With DFT-PBEsol, we obtain for the (100) face of Al3As2Sb (Imm2) (6.2 Å film) a CBM depth below vacuum of 5.1 eV.